Calculations on monoclinic C₂H₃AuClN (P2₁/m) (0.5 GPa) with SevenNet-l3i5+D3(BJ) (machine-learned potential) (remark: without LO-TO splitting) yield a highest Γ-point phonon frequency of 3028 cm-1. With HSE06, we obtain for tetragonal Mg2 N4 Si1 Sn1 (I4̄2m) (1.5 GPa) an average electron effective mass of 0.26 m_e. With r2SCAN, we obtain for orthorhombic Al1 Ga1 Hf6 N2 (Amm2) (+0.8% [001] uniaxial strain) a calculated band gap of 0.00 eV. With PET-OMAD-S (machine-learned potential), we obtain for rhombohedral Be1 Mg6 Te7 (R3) (remark: without LO-TO splitting) a highest Γ-point phonon frequency of 412 cm-1. With TASK, we obtain for Cu2In2SiGeSe8 (C2) a calculated band gap of 1.64 eV. Calculations on Ge4SSe6Te (P3m1) (on the lattice of Pt4SSe6Te) with HSE06+D3(BJ) (remark: doubtful: it relaxed to a cell whose proportions differ from the given one's by over 8%) yield a calculated band gap of 0.00 eV. With r2SCAN, we obtain for orthorhombic Al1 Ga1 Sb5 Tl3 (Imm2) a cell volume per atom of 33.9 A^3/atom. Calculations on tetragonal iron antimonate (I4₁/a) (6 GPa) with r2SCAN yield a cell volume per atom of 10.3 A^3/atom. Calculations on rhombohedral lithium bifluoride (R3̄m) with r2SCAN yield a formation enthalpy of -2.49 eV atom⁻¹. Measurements on it find a formation enthalpy of -945.3 kJ/mol (298 K). Calculations on Cs6OS2 (P-3m1) (at 0.5 GPa) with DD-r2SCANH yield a calculated direct gap Eg,dir of 4.058 eV and a median of the optical transition energies of 8.296 eV. With rMGGAC, we obtain for Rh4Ir2In2BC (I4/mmm) (on the lattice of Rh4Ni2In2BC) a DOS near EF (about ±0.2 eV) of 0.466 states/eV per atom. With r2SCAN, we obtain for trigonal Mo2 Si1 (P3̄1m) a formation enthalpy of 0.28 eV atom⁻¹.